Calculated properties

Ag2BrCl (P4/mmm) by TPSS (remark: doubtful: it includes the strain energy of another functional's geometry) -> E_mix (ref. AgCl and AgBr, both Fm-3m) 5.573 meV per atom